Task: estimate the HSE06 result for interstitial H in loosely packed, low-density amorphous InGaZnO4 (5.53 g/cm³) (site mean) (remark: a learned potential made the glass; not checked against measurements; only 11 of 32 sites gave a value; in r2SCAN it would probably ionise first at some sites; a larger cell would probably lower r2SCAN's barrier at some sites).
Answer: lowest elementary-step barrier for H leaving a metal to become a hydroxyl, charge -1 1.10 eV